First-principles data

When EuBO₃ in P2₁/m, No. 11 is calculated with HSE06, the computed band-gap energy is 2.69 eV.
When CsK2Nb3O9 in P4mm is calculated with r2SCAN, the enthalpy of formation is -2.72 eV/atom.